Calculated properties

We ran RPBE on the (0001) surface of 4H-Ge (20.0 Å slab, dangling bonds saturated with H) and found that its electron work function is 4.3 eV.

We ran WC on CuPt-ordered In₂SbAs and found that its atomic volume is 32 Å³/atom.

We ran GGA-PBE on AlGaN2 (Cm) and found that its computed bandgap is 2.9 eV.

When trigonal NbMoAs₂ (P3̄m1) is calculated with r²SCAN, the DOS within ~0.4 eV of EF is 0.458 states/eV per atom.

When monoclinic HfZrS₄ (C2/m) is calculated with PBE+D3(BJ), the average interlayer spacing is 5.730 Å.

We ran LDA on tin-site indium (In_{Sn}) (site 2 of 2) in trigonal TiSn₂NbS₈ (P3m1) (substituted fraction x = 1/6) (remark: doubtful: it includes the strain energy of another functional's geometry) and found that its energy of substitution is 0.4 eV.

When cubic Rb₂MnHgF₆ (Fm3̄m) is calculated with GGA-PBEsol, the unit-cell parameter a is 9.160 Å, the ρ is 4.671 g/cm³, the average nearest-neighbor distance ⟨dNN⟩ is 2.207 Å and the average bond length from Rb to its 12 closest atoms is 3.272 Å.

We ran GGA-PBE on indium-site tungsten (W_{In}) in rhombohedral Sc₂InAlO₆ (R3) (substituted fraction x = 1/4) and found that its unit-cell parameter a is 5.271 Å, its lattice constant c is 14.13 Å, its mean distance between the dopant and its 6 nearest neighbours is 2.131 Å and its relative change in volume per atom is -0.815 %.

We ran PBE+D3(BJ) on a sheet of SnHgSeTe (R3m) (1 layer) (remark: doubtful) and found that its conduction band minimum below the vacuum level is 4.5 eV.

When the (001) surface of monoclinic MnFeGaAs (P2₁) (t_film = 14.0 Å) is calculated with GGA-PBEsol, the average nearest-neighbor distance ⟨dNN⟩ is 2.372 Å, the film thickness (nucleus to nucleus) is 12.88 Å and the minimum atomic pair distance r_min is 2.296 Å.

We ran HSE03 on antimony-site tin (Sn_{Sb}) (site 2 of 2) in a sheet of BiSb₃O₄Br₄ (substituted fraction x = 1/6) (remark: doubtful) and found that its conduction band minimum below the vacuum level is 5.6 eV.

We ran GGA-PBEsol on the (112̄0) surface of rhombohedral Si₂CGe (R3m) (t_film = 10.0 Å) and found that its surface energy γ is 0.6 J/m2.

We ran MACE-MPA-0 (machine-learned potential) on tetragonal Pt₂NiCu₉ (P4/mmm) and found that its incompressibility is 153 GPa.

When tellurium-site arsenic (As_{Te}) (site 1 of 2) in trigonal Pt₃Se₄Te₂ (P3m1) (substituted fraction x = 1/8) is calculated with GGA-PBE (remark: doubtful: it includes the strain energy of another functional's geometry), the energy of substitution is 0.2 eV.

When trigonal Li₂CaAg₃ (P3̄m1) is calculated with r²SCAN (remark: doubtful: the cell and its end members may not have kept one structure), the mixing energy relative to LiAg and CaAg in the Pm3̄m structure is 21 meV atom⁻¹.

When the (111) surface of cubic SrH₂ (Fm3̄m) (t_film = 13.5 Å) is calculated with GGA-PBE, the conduction band minimum below the vacuum level is 2.6 eV.

When aluminum-site zinc (Zn_{Al}) in rhombohedral ScAlAs₂ (R3̄m) (substituted fraction x = 1/7) is calculated with PET-MAD-S 1.6 (machine-learned potential), the energy of substitution is 0.9 eV.

When tetragonal CdZn₄Se₅ (I4̄m2) is calculated with PET-OMat-S (machine-learned potential), the atomic volume is 25 Å³/atom.

When silicon-site gallium (Ga_{Si}) (site 8 of 9) in monoclinic GeSi₉ (Cm) (substituted fraction x = 1/27) is calculated with mBJ (remark: doubtful: the k-points may have missed a band edge, or a crossing of bands), the computed maximum gap around the Fermi energy is 1.189 eV and the computed E_LUMO − E_HOMO is 0.000 eV.

We ran GGA-PBEsol on orthorhombic AuCdSn₈ (C222) and found that its unit-cell parameter a is 6.612 Å, its b-axis length is 11.80 Å, its lattice constant c is 6.589 Å, its ρ is 8.136 g/cm³, its average nearest-neighbor distance ⟨dNN⟩ is 2.879 Å and its minimum atomic pair distance r_min is 2.856 Å.

We ran LAK on an ultrathin sheet of 2H-CdI₂ (number of layers: 1) (remark: doubtful: it includes the strain energy of another functional's geometry) and found that its E_f is -0.9 eV per atom.

When an ultrathin sheet of TiAsCl is calculated with LDA (remark: doubtful), the ionization energy is 5.2 eV.

When vanadium-site titanium (Ti_{V}) in rhombohedral LiVF₃ (R3c) (Ti doping level: 12.5%) is calculated with GGA-PBEsol, the computed maximum gap around the Fermi energy is 0.571 eV and the computed E_LUMO − E_HOMO is 0.226 eV.

We ran HSE on a sheet of In2SeS (P-3m1) (2 layers) and found that its conduction band minimum below the vacuum level is 4.3 eV.